We ran DFT-r2SCAN on hexagonal NdAuSn in P63mc and found that its sunlight absorbed by an opaque piece is 47 %, its daylight through a 10 nm film is 16 %, its width of hyperbolic range is 0.00 eV and its mean interband ε2 from 800 to 2500 nm is 15.

When hexagonal Gd2Mn3Cu9P7 in P-6 is calculated with DFT-r2SCAN, the sunlight absorbed by an opaque piece is 51 %, the daylight through a 10 nm film is 23 %, the width of hyperbolic range is 0.00 eV and the mean interband ε2 from 800 to 2500 nm is 17.

When monoclinic SrAuSbSe3 in P21/m is calculated with r2SCAN+rVV10, the sunlight absorbed by an opaque piece is 64 %, the daylight through a 10 nm film is 37 %, the width of hyperbolic range is 0.00 eV and the mean interband ε2 from 800 to 2500 nm is 7.1.

We ran DFT-r2SCAN on orthorhombic LiSr2Si3 in Fddd and found that its sunlight absorbed by an opaque piece is 61 %, its daylight through a 10 nm film is 38 %, its width of hyperbolic range is 0.00 eV and its mean interband ε2 from 800 to 2500 nm is 12.

When tetragonal La5Bi4Sb in I4/m is calculated with r2SCAN+rVV10, the sunlight absorbed by an opaque piece is 60 %, the daylight through a 10 nm film is 36 %, the width of hyperbolic range is 0.00 eV and the mean interband ε2 from 800 to 2500 nm is 11.

When triclinic Mg2SnBi in P1 is calculated with r2SCAN+rVV10, the sunlight absorbed by an opaque piece is 48 %, the daylight through a 10 nm film is 20 %, the width of hyperbolic range is 0.00 eV and the mean interband ε2 from 800 to 2500 nm is 15.

We ran DFT-r2SCAN on hexagonal LaPdAs in P63/mmc and found that its sunlight absorbed by an opaque piece is 54 %, its daylight through a 10 nm film is 27 %, its width of hyperbolic range is 0.00 eV and its mean interband ε2 from 800 to 2500 nm is 5.2.

When antiperovskite Lu3AlC is calculated with DFT-r2SCAN, the sunlight absorbed by an opaque piece is 54 %, the daylight through a 10 nm film is 28 % and the mean interband ε2 from 800 to 2500 nm is 18.

We ran r2SCAN+rVV10 on tetragonal Hg2SnGeAs4 in I-4 and found that its sunlight absorbed by an opaque piece is 57 %, its daylight through a 10 nm film is 36 %, its width of hyperbolic range is 0.00 eV and its mean interband ε2 from 800 to 2500 nm is 10.

We ran r2SCAN+rVV10 on orthorhombic LaYbSe3 in Cmcm and found that its sunlight absorbed by an opaque piece is 77 %, its daylight through a 10 nm film is 74 %, its width of hyperbolic range is 0.00 eV and its mean interband ε2 from 800 to 2500 nm is 5.5.

We ran r2SCAN+rVV10 on monoclinic Sr3Hg2Sb4 in C2/m and found that its sunlight absorbed by an opaque piece is 58 %, its daylight through a 10 nm film is 25 %, its width of hyperbolic range is 0.00 eV and its mean interband ε2 from 800 to 2500 nm is 6.6.

We ran DFT-r2SCAN on tetragonal BaFe2P2 in I4/mmm and found that its sunlight absorbed by an opaque piece is 56 %, its daylight through a 10 nm film is 26 % and its mean interband ε2 from 800 to 2500 nm is 12.

We ran DFT-r2SCAN on TiIrGa in P-62m and found that its sunlight absorbed by an opaque piece is 45 %, its daylight through a 10 nm film is 13 %, its width of hyperbolic range is 0.00 eV and its mean interband ε2 from 800 to 2500 nm is 16.

When CaMg2BiN in P4/mmm is calculated with DFT-r2SCAN, the sunlight absorbed by an opaque piece is 64 %, the daylight through a 10 nm film is 42 %, the width of hyperbolic range is 0.00 eV and the mean interband ε2 from 800 to 2500 nm is 5.5.

When Ag2BeSnTe4 in I-42m is calculated with r2SCAN+rVV10, the sunlight absorbed by an opaque piece is 71 %, the daylight through a 10 nm film is 58 %, the width of hyperbolic range is 0.00 eV and the mean interband ε2 from 800 to 2500 nm is 3.9.

We ran DFT-r2SCAN on tetragonal BaAg6Se4 in I4/mmm and found that its sunlight absorbed by an opaque piece is 70 %, its daylight through a 10 nm film is 48 %, its width of hyperbolic range is 0.00 eV and its mean interband ε2 from 800 to 2500 nm is 4.0.